When (CH3)3CN on Mo(110) with 7.1 preadsorbed Cl atoms per nm² (in-plane cell area 1.12 nm²) is calculated with rev-vdW-DF2, the shortest N-Mo distance (adsorbate N, surface Mo) is 2.10 Å, the r_max(C–C), adsorbate-internal bonds is 1.54 Å and the internal C-N bond length of the adsorbate is 1.51 Å.